compound	space group	case	method	remark	result
fluorite-type CoSi2	Fm-3m	(110) surface, 5.6 Å film	GGA-PBE	-	density of states within about 0.2 eV of the Fermi level 0.492 states/eV per atom
NaSn2(1 0 0)	#69	7.0 Å thick film	GGA-PBEsol	doubtful	density of states within about 0.2 eV of the Fermi level 0.490 states/eV per atom
NiPd(10-11)	#166	7.0 Å thick film	r²SCAN	-	density of states within about 0.2 eV of the Fermi level 0.905 states/eV per atom; spin polarisation near the Fermi level -62.72 %; largest spin moment on one atom 1.037 μB
IrO4Ti(0 1 0)	#65	9.8 Å thick film	GGA-PBE	-	density of states within about 0.2 eV of the Fermi level 0.512 states/eV per atom
C2TaTi(11-20)	#166	6.2 Å thick film	GGA-PBEsol	-	density of states within about 0.2 eV of the Fermi level 0.596 states/eV per atom
AlNi(11-20)	#166	4.1 Å thick film	LDA	-	density of states within about 0.2 eV of the Fermi level 0.900 states/eV per atom
Pt2Si(0 1 0)	#62	5.5 Å thick film	WC	doubtful	density of states within about 0.2 eV of the Fermi level 0.344 states/eV per atom
Sn2CGe	R3m	-	GGA-PBE	-	density of states within about 0.2 eV of the Fermi level 0.190 states/eV per atom; mean Fermi velocity 4.474 10⁵ m/s
B2 OsZr(1 1 0)	-	9.3 Å thick film	r²SCAN	-	density of states within about 0.2 eV of the Fermi level 0.703 states/eV per atom
Cu3Li(1 0 0)	#139	3.6 Å thick film	GGA-PBE	doubtful	density of states within about 0.2 eV of the Fermi level 0.268 states/eV per atom
GeIrPtSi(0 1 0)	#11	3.6 Å thick film	revPBE	-	density of states within about 0.2 eV of the Fermi level 0.439 states/eV per atom
CuZr2	-	slab cut parallel to the (001) plane, thickness ≈ 11 Å, Al substituted for the outermost Zr	GGA-PBEsol	-	density of states within about 0.2 eV of the Fermi level 0.499 states/eV per atom
Mo2N2RuTi(1 0 0)	#44	8.3 Å thick film	GGA-PBE	-	density of states within about 0.2 eV of the Fermi level 0.577 states/eV per atom
MnPV(1 0 0)	#129	6.9 Å thick film	GGA-PBE	doubtful	density of states within about 0.2 eV of the Fermi level 0.870 states/eV per atom; spin polarisation near the Fermi level -12.78 %; largest spin moment on one atom 3.005 μB
bct Sn(1 0 0)	#139	10.9 Å thick film	PBE+SOC	doubtful	density of states within about 0.2 eV of the Fermi level 0.496 states/eV per atom
epsilon-FeSi-type NiSi(0 0 1)	-	4.5 Å thick film	optB86b-vdW	-	density of states within about 0.2 eV of the Fermi level 0.417 states/eV per atom
NbMoS4	Cm	sheet, 3 layers	revPBE	-	density of states within about 0.2 eV of the Fermi level 0.518 states/eV per atom
Li3SnZn(11-20)	#160	6.8 Å thick film	GGA-PBE	doubtful	density of states within about 0.2 eV of the Fermi level 0.260 states/eV per atom
AlB2-type Al2Th(11-20)	-	4.4 Å thick film	BLYP	-	density of states within about 0.2 eV of the Fermi level 1.433 states/eV per atom
VMnB8	P2/m	-	GGA-PBE	doubtful	density of states within about 0.2 eV of the Fermi level 0.158 states/eV per atom
PbPdRuZn(1 1 0)	#99	9.1 Å thick film	r²SCAN+SOC	-	density of states within about 0.2 eV of the Fermi level 0.491 states/eV per atom
C14 Mn2Zr(10-10)	#194	4.2 Å thick film	GGA-PBEsol	-	density of states within about 0.2 eV of the Fermi level 1.387 states/eV per atom; spin polarisation near the Fermi level -7.33 %; largest spin moment on one atom 3.145 μB
GePt2Si	-	slab cut parallel to the (100) plane, slab thickness of about 7 Å, indexed in the ordered cell, Ge atoms nearest the surface replaced with Sn	r²SCAN+SOC	-	density of states within about 0.2 eV of the Fermi level 0.359 states/eV per atom
Nb3Sn(1 1 1)	#221	4.8 Å thick film	GGA-PBE	doubtful: the k-mesh, or the interpolation on it, may be too coarse	density of states within about 0.2 eV of the Fermi level 1.170 states/eV per atom
Pt3Hg	Pm-3m	(111) surface, 4.6 Å film	GGA-PBEsol	-	density of states within about 0.2 eV of the Fermi level 1.297 states/eV per atom
HfSi	-	slab cut parallel to the (100) plane, thickness ≈ 10 Å	GGA-PBEsol	-	density of states within about 0.2 eV of the Fermi level 0.510 states/eV per atom
CGe2Si	#160	-	GGA-PBE	-	density of states within about 0.2 eV of the Fermi level 0.139 states/eV per atom
ZrTiSi2	Pmn21	(010) surface, 20.1 Å film	r²SCAN+D3(BJ)	-	density of states within about 0.2 eV of the Fermi level 0.437 states/eV per atom
Co3Fe(1 1 1)	#221	8.0 Å thick film	vdW-DF-cx	-	density of states within about 0.2 eV of the Fermi level 1.062 states/eV per atom; spin polarisation near the Fermi level -67.51 %; largest spin moment on one atom 2.767 μB
C54 TiSi2	Fddd	-	r²SCAN	-	density of states within about 0.2 eV of the Fermi level 0.339 states/eV per atom
L12 TiPt3	Pm-3m	(111) surface, 6.8 Å film	LDA	-	density of states within about 0.2 eV of the Fermi level 0.661 states/eV per atom
face-centered cubic Cs(1 1 0)	-	8.1 Å thick film	GGA-PBEsol	-	density of states within about 0.2 eV of the Fermi level 1.190 states/eV per atom